Calculated properties

- RhIn2, (10-10) film, about 13 Å thick, with Mg for the outermost In: r2SCAN meta-GGA density of states within about 0.2 eV of the Fermi level 0.438 states/eV per atom
- YPtGa4 [Cmcm]: HSE06 hybrid DFT density of states within about 0.4 eV of the Fermi level 0.225 states/eV per atom
- Co₂AgCu [I4/mmm]: HISS calculated band gap 0.00 eV
- AuZn₄Ga(110) surface [P4/mmm], 7.3 Å thin film: PET-OMat-S (machine-learned potential) surface energy 0.37 J/m2